First-principles data

1. Pb2ScNbO6 [Amm2], neutral Pb vacancy, 30-atom cell, from the pure elements: r²SCAN+rVV10 E_form 4.74 eV
2. cubic NZr, O_N center, 1 in 16: r2SCAN meta-GGA unit-cell parameter a 4.589 Å, mean distance between the dopant and its 6 nearest neighbours 2.389 Å, change in average atomic volume 0.170 %
3. PdPtSi2 [No. 31], Ge_Si center (site 1 of 2), 1 in 16: optB88-vdW average DOS within approximately ±0.4 eV of the Fermi level 0.264 states/eV per atom
4. Al3AsSb2 [No. 8], Vac_Al⁰ center (next to 1 As and 3 Sb), 30-atom cell: DFT (PBEsol) (remark: doubtful) net magnetic moment of the simulation cell (spin only) 0.490 Bohr magnetons, highest spin magnetic moment among all atomic sites 0.070 Bohr magnetons